First-principles data

| crystal | system | method | remark | result |
|---|---|---|---|---|
| H adatom layer on CoAl(110) terminated by both Al and Co atoms | A = 0.91 nm² | rev-vdW-DF2 | - | φ (coverage 23.0 nm⁻²) 4.86 eV; mean Bader charge per adsorbate at 23.0 per nm² -0.39 e |
| atomic iodine on the Si-terminated (011) face of RhSi with the MnP structure (lattice axes b < a < c) | A = 1.58 nm² | rev-vdW-DF2 | - | φ (coverage 0.6 nm⁻²) 4.83 eV; mean Bader charge per adsorbate at 0.6 per nm² -0.20 e; φ (coverage 2.5 nm⁻²) 5.13 eV; mean Bader charge per adsorbate at 2.5 per nm² -0.34 e; φ (coverage 3.8 nm⁻²) 5.27 eV; mean Bader charge per adsorbate at 3.8 per nm² -0.34 e |
| initially unpassivated cubic TaN(100) with chlorine adsorbed to an areal density of 15.6 atoms/nm² | cell area 0.77 nm² | rev-vdW-DF2//r²SCAN+rVV10 | a rebuilt layer, which a real surface needn't reach; r2SCAN+rVV10's magnetism here may be an artefact; the slab may be too thin; the starting surface has a lower form | electron work function 6.00 eV; Δφ vs. the unmodified surface 2.49 eV |
| ruthenium (10$\bar{1}$1) surface with adsorbed BH | A = 0.93 nm² | rev-vdW-DF2 | lies above a mixture of thinner and denser layers in rev-vdW-DF2 | φ (coverage 19.4 nm⁻²) 4.61 eV; mean Bader charge per adsorbate at 19.4 per nm² 0.02 e |